Simulation summary

| Compound | Symmetry | System | Theory | Result |
|---|---|---|---|---|
| TaV2C2 | R-3m | - | r²SCAN+rVV10 | electronic DOS in a window of about ±0.2 eV centered on the Fermi energy 0.495 states/eV per atom |
| MnFe5CoNi intermetallic | Immm | +3% biaxial strain parallel to (001), zero out-of-plane strain | r2SCAN | electronic DOS in a window of about ±0.2 eV centered on the Fermi energy 0.586 states/eV per atom; spin polarization near the Fermi level -44.37 %; highest spin magnetic moment among all atomic sites 2.964 Bohr magnetons |
| Re6IrCo | P4/mmm | on the lattice of Mn6IrCo | r2SCAN | electronic DOS in a window of about ±0.2 eV centered on the Fermi energy 0.577 states/eV per atom |
| RuNb3 intermetallic | P21/m | - | r²SCAN+rVV10 | electronic DOS in a window of about ±0.2 eV centered on the Fermi energy 0.619 states/eV per atom |